Simulation summary

When the (11-20) facet of Mg2Pd4AuBi [R-3m, No. 166] (4.5-Å-thick slab) is calculated with r²SCAN+SOC, the WF is 4.14 eV.

We ran HSE06 on the (001) facet of InAl8 [I4/mmm, No. 139] (4.0-Å-thick slab) and found that its calculated energy band gap is 0.00 eV.

We ran r2SCAN on TiFeIrIn [F-43m, No. 216] and found that its a is 6.187 angstrom, its ρ is 11.52 g/cc, its mean nearest-neighbour distance is 2.679 angstrom and its mean Ir–neighbor distance (8 nearest neighbors) is 2.679 angstrom.

When a neutral Nb interstitial in Ba3MgTaNbO9 [P3m1] (30-atom cell) is calculated with HISS, the calculated widest band gap in the vicinity of the Fermi level is 2.556 eV, the calculated HOMO-LUMO gap is 1.533 eV, the M_tot per cell is 3 μB and the highest spin moment of any atom is 1.449 μB.